First-principles data

formula & theory & partial DOS of Er 5d states at E$_F$ per eV and Er atom & partial DOS of Ag 4d states at E$_F$ per eV and Ag atom & partial DOS of In 5s states at E$_F$ per eV and In atom & partial DOS of In 5p states at E$_F$ per eV and In atom \\
\hline
Heusler ErAg2In & r2SCAN meta-GGA & 0.71 & 0.046 & 0.020 & 0.32 \\